{"compound": "CsBa₂Ta₃O₁₀", "space_group": "P4/mmm, tetragonal", "method": "r2SCAN", "principal component of the electric field gradient at the cesium site [×10²¹ V/m²]": 2.37, "EFG asymmetry (Cs)": 0.00, "magnitude of e²qQ/h at the Cs site [MHz]": 0.196, "Cs NQR frequency ν_NQR (highest line) [MHz]": 0.042, "principal component of the electric field gradient at the barium site [×10²¹ V/m²]": 2.85, "EFG asymmetry (Ba)": 0.00}
{"compound": "Ba2PdCuBi2", "space_group": "P-6m2", "method": "r2SCAN+rVV10", "remark": "metallic, and in good metals electrons carry most of the heat", "Pugh's ductility index (B/G)": 2.03, "longitudinal sound velocity vL [km/s]": 3.23, "speed of sound (transverse waves) [km/s]": 1.76, "Debye sound velocity vD [km/s]": 1.96, "Debye temperature [K]": 186, "minimal lattice thermal conductivity (k_min) [W/(m K)]": 0.38}
{"compound": "LiRa₄Bi₃O₁₂", "space_group": "Im3̄m, cubic", "method": "r2SCAN", "principal component of the electric field gradient at the lithium site [×10²¹ V/m²]": 0.00, "principal component of the electric field gradient at the radium site [×10²¹ V/m²]": -4.18, "EFG asymmetry (Ra)": 0.00, "principal component of the electric field gradient at the bismuth site [×10²¹ V/m²]": -51.9, "EFG asymmetry (Bi)": 0.00, "magnitude of e²qQ/h at the Bi site [MHz]": 530}
{"compound": "BaAg₂CrS₄", "space_group": "I222, orthorhombic", "method": "r2SCAN", "effective density of states in the valence band at 300 K [cm⁻³]": 8.3e+18, "E(VB) − E(VB−1) in the spin channel of the valence-band maximum [eV]": 1.42, "magnitude of the VBM offset between spin channels [eV]": 0.01}